Computed values

NaV(SO4)F2 in Pccn / r²SCAN+U / net spin moment 0.00 μB per atom